Calculated properties

Task: estimate the WC result for the (001) surface of MgInBi (space group Pnma) (12.8 Å film).
Answer: electronic density of states near the Fermi level (within about 0.2 eV) 0.285 states/eV per atom